amorphous B52N21H17Si10 at 1.729 g/cm³; DFT-r2SCAN (remark: a learned potential made the glass); ε_s 7.17